Computed values

tantalum silicide (TaSi) (Cmmm) / DFT-PBEsol / density of states N(E) averaged over approximately E_F ± 0.2 eV 0.408 states/eV per atom / mean magnitude of the group velocity on the Fermi surface 8.354 10⁵ m/s